IrTe$_2$ in C2/m, monoclinic, (010)-oriented surface, film 6.0 angstroms in thickness by PBEsol => surface energy 1.1 J/m2